Computed values

Calculations on LiKCs2Se2 (Ibam, no. 72) with r2SCAN+rVV10 yield a formation energy of -1.33 eV/atom.
Calculations on Pu6PaO12 (R-3, no. 148) with r2SCAN+U yield a formation energy of -3.67 eV/atom.
Calculations on V2Li3F8 (P21/c, no. 14) with r2SCAN+U yield a formation energy of -3.13 eV/atom.
With r2SCAN+rVV10, we obtain for C16H18CuN4O12 (P-1, no. 2) a formation energy of -0.57 eV/atom.
Calculations on Ga3RhZr3Ge2 (P-62m, no. 189) with r²SCAN yield a formation energy of -0.68 eV/atom.
With r2SCAN+rVV10, we obtain for CuSmSrTe3 (Cmcm, no. 63) a formation energy of -1.42 eV/atom.
Calculations on PtRu5Ta6 (Immm, no. 71) with r²SCAN yield a formation energy of -0.38 eV/atom.
With r²SCAN, we obtain for GaZn2Ti5 (I4/mmm, no. 139) a formation energy of -0.29 eV/atom.
Calculations on GaNbScC (P-6m2, no. 187) with r²SCAN yield a formation energy of -0.67 eV/atom.
Calculations on Ni6YGe4 (P-6m2, no. 187) with r²SCAN yield a formation energy of -0.47 eV/atom.
With r2SCAN+rVV10, we obtain for Sr2In3Bi3 (Pmmm) a formation energy of -0.50 eV/atom.
Calculations on NpThK2O6 (Fm-3m, no. 225) with r²SCAN yield a formation energy of -3.10 eV/atom.
With r²SCAN, we obtain for Os2LiK3O9 (P63/mmc, no. 194) a formation energy of -1.56 eV/atom.
With r2SCAN+U+rVV10, we obtain for Fe2CdRbCl8 (C2/m, no. 12) a formation energy of -1.31 eV/atom.
With r²SCAN, we obtain for YSc3Zr2N6 (C2/m) a formation energy of -2.07 eV/atom.
Calculations on GaCe4SbS9 (Aea2, no. 41) with r²SCAN yield a formation energy of -1.82 eV/atom.